Crystal, System, Method, P-C bond length of the newly formed bond in the product [Å], H-C bond length of the newly formed bond in the product [Å]
diamond(001)-2×1 with H on all other surface sites, "reaction PH3(g) → PH2* + H* (dissociative adsorption) at the two atoms of one dimer (bare C and bare C), 1.01 nm² cell", r2SCAN+rVV10, 1.88, 1.09